Computed values

## Al3Co3Nb2 (P4mm, #99), +1.5% uniaxial strain along [110]
DFT-PBEsol results
DOS near E_F (about ±0.2 eV): 0.707 states/eV per atom
strain-induced change in total energy: 2.297 meV per atom
stress along the uniaxial loading direction (positive for tension): 3.871 GPa

## SrTe3 (P-42_1m, #113)
GAM results
directionally averaged hole effective mass (harmonic mean): 0.828 m₀
G_Hill: 7.33 GPa
E_VRH: 19.39 GPa
elastic stiffness constant C11: 33.36 GPa
elastic stiffness constant C12: 24.69 GPa

## In3Te4 (R-3m)
r2SCAN+D3(BJ) results
DOS near E_F (about ±0.2 eV): 0.192 states/eV per atom

## NbRbS3 (Amm2, #38)
TASK results
calculated direct gap E_g,dir: 1.557 eV